First-principles data

MnNiF4 in Cmmm, neutral F vacancy (next to 1 Mn and 2 Ni), 24-atom cell, from the pure elements by revPBE (remark: doubtful: it includes the strain energy of another functional's geometry) -> formation energy 4.3 eV
Ge₂Sc₂Se₂Te₃ (010) in Cm, d_slab = 8.5 Å by DFT (PBE) (remark: doubtful: it includes the strain energy of another functional's geometry) -> surface energy 0.2 J/m²